crystal, symmetry, theory, remark, result, measured
monoclinic BaAl₄Se₇, Pc, r²SCAN and r²SCAN+rVV10, -, electronic dielectric constant 5.33; phonon contribution to the static permittivity 6.94; n 2.31; double refraction 0.044; electronic zero-frequency reflectivity R(0) 0.156; αe 44.3 Å³ per formula unit, -
rhombohedral Ba₆SnNb₄O₁₈, R-3m, DFT (r2SCAN), -, electronic dielectric constant 4.51; phonon contribution to the static permittivity 26.7; n 2.12; double refraction 0.102; electronic zero-frequency reflectivity R(0) 0.130; αe 53.6 Å³ per formula unit, -
monoclinic ZnVO(PO₄), C2/c, r²SCAN+U and HSE06, -, electronic dielectric constant 3.39; n 1.84; double refraction 0.180; electronic zero-frequency reflectivity R(0) 0.088; αe 9.73 Å³ per formula unit; highest polar longitudinal optical phonon frequency 1150 cm⁻¹, -
tetragonal BaLa₂FeS₅, I4/mcm, r²SCAN+U and PBEsol+U, -, electronic dielectric constant 9.92; phonon contribution to the static permittivity 50.0; n 3.15; double refraction 1.106; electronic zero-frequency reflectivity R(0) 0.268; αe 39.5 Å³ per formula unit, -
monoclinic Na₃Mg(CO₃)(PO₄), P2₁/m, DFT (r2SCAN), -, electronic dielectric constant 2.34; phonon contribution to the static permittivity 4.10; n 1.53; double refraction 0.065; electronic zero-frequency reflectivity R(0) 0.044; αe 11.0 Å³ per formula unit, "refractive index 1.546 (bradleyite, single crystal, at 589 nm)"
orthorhombic Sr₅In₂P₆, Pbam, r²SCAN and r²SCAN+rVV10, -, electronic dielectric constant 8.62; phonon contribution to the static permittivity 7.41; n 2.94; double refraction 0.149; electronic zero-frequency reflectivity R(0) 0.242; αe 58.4 Å³ per formula unit, -
monoclinic Zn₂HfO₄, C2/m, hybrid DFT (HSE06), -, electronic dielectric constant 3.62; n 1.90; double refraction 0.082; electronic zero-frequency reflectivity R(0) 0.097; αe 9.91 Å³ per formula unit, -
monoclinic La₃CuO₆, P2/m, hybrid DFT (HSE06), -, electronic dielectric constant 4.65; n 2.16; double refraction 0.306; electronic zero-frequency reflectivity R(0) 0.134; αe 19.5 Å³ per formula unit, -
Cs4Sb2O5, Cm, hybrid DFT (HSE06), -, electronic dielectric constant 3.12; n 1.76; double refraction 0.053; electronic zero-frequency reflectivity R(0) 0.077; αe 28.6 Å³ per formula unit, -
orthorhombic BaMgSe₂, Cmcm, r²SCAN and r²SCAN+rVV10, has imaginary modes, electronic dielectric constant 4.89; n 2.21; double refraction 0.031; electronic zero-frequency reflectivity R(0) 0.142; αe 15.8 Å³ per formula unit; highest polar longitudinal optical phonon frequency 352 cm⁻¹, -
AgGeSbO5, C2/c, DFT (r2SCAN), -, electronic dielectric constant 3.96; phonon contribution to the static permittivity 6.33; n 1.99; double refraction 0.059; electronic zero-frequency reflectivity R(0) 0.109; αe 12.1 Å³ per formula unit, -
tetragonal perovskite BaTiO₃, -, DFT (r2SCAN), has imaginary modes, electronic dielectric constant 5.46; n 2.34; double refraction 0.152; electronic zero-frequency reflectivity R(0) 0.160; αe 9.26 Å³ per formula unit; highest polar longitudinal optical phonon frequency 739 cm⁻¹, "electronic permittivity 5.8 (square of refractive index), refractive index 2.4 (average), size of the birefringence 0.073 (tetragonal, single crystal, 293 K, average of four crystals, optically negative)"
monoclinic Hg₂As₃Br, C2/c, r²SCAN and r²SCAN+rVV10, -, electronic dielectric constant 11.7; phonon contribution to the static permittivity 7.68; n 3.42; double refraction 0.374; electronic zero-frequency reflectivity R(0) 0.300; αe 28.5 Å³ per formula unit, -
orthorhombic KFeCl₄, Pnna, r²SCAN+U+rVV10 and HSE06, -, electronic dielectric constant 2.75; phonon contribution to the static permittivity 1.93; n 1.66; double refraction 0.036; electronic zero-frequency reflectivity R(0) 0.061; αe 14.7 Å³ per formula unit, -
monoclinic Ba₃In₂As₄, C2/c, r²SCAN and r²SCAN+rVV10, -, electronic dielectric constant 9.40; phonon contribution to the static permittivity 9.27; n 3.07; double refraction 0.239; electronic zero-frequency reflectivity R(0) 0.258; αe 50.7 Å³ per formula unit, -
rhombohedral Sc₂(SO₄)₃, R-3c, hybrid DFT (HSE06), -, electronic dielectric constant 2.47; n 1.57; double refraction 0.018; electronic zero-frequency reflectivity R(0) 0.050; αe 19.9 Å³ per formula unit, -
Ba2ZnUO6, Fm-3m, DFT (r2SCAN), has imaginary modes, electronic dielectric constant 4.51; phonon contribution to the static permittivity 17.0; n 2.12; double refraction 0.000; electronic zero-frequency reflectivity R(0) 0.129; αe 19.1 Å³ per formula unit, -
hexagonal Y₂AgAuSe₄, P-6m2, hybrid DFT (HSE06), -, electronic dielectric constant 5.49; n 2.34; double refraction 0.289; electronic zero-frequency reflectivity R(0) 0.161; αe 34.2 Å³ per formula unit, -
monoclinic Cr₂P₄O₁₃, P2₁/c, hybrid DFT (HSE06), -, electronic dielectric constant 2.88; n 1.70; double refraction 0.034; electronic zero-frequency reflectivity R(0) 0.067; αe 20.8 Å³ per formula unit, -
TlGdS2, R-3m, r²SCAN+rVV10 and HSE06, -, electronic dielectric constant 6.44; phonon contribution to the static permittivity 15.1; n 2.54; double refraction 0.093; electronic zero-frequency reflectivity R(0) 0.189; αe 16.2 Å³ per formula unit, -
cubic Ag₃NbSe₄, P-43m, r²SCAN and r²SCAN+rVV10, -, electronic dielectric constant 5.51; phonon contribution to the static permittivity 0.37; n 2.35; double refraction 0.000; electronic zero-frequency reflectivity R(0) 0.162; αe 32.9 Å³ per formula unit, -
orthorhombic CdSeO₃, Pnma, DFT (r2SCAN), -, electronic dielectric constant 3.88; phonon contribution to the static permittivity 6.80; n 1.97; double refraction 0.119; electronic zero-frequency reflectivity R(0) 0.107; αe 7.97 Å³ per formula unit, -
monoclinic K₂CrH₂F₈, P2₁/c, hybrid DFT (HSE06), -, electronic dielectric constant 2.01; n 1.42; double refraction 0.039; electronic zero-frequency reflectivity R(0) 0.030; αe 10.6 Å³ per formula unit, -
orthorhombic RbY(TeO₃)₂, Pnma, DFT (r2SCAN), -, electronic dielectric constant 3.32; phonon contribution to the static permittivity 5.53; n 1.82; double refraction 0.086; electronic zero-frequency reflectivity R(0) 0.085; αe 18.9 Å³ per formula unit, -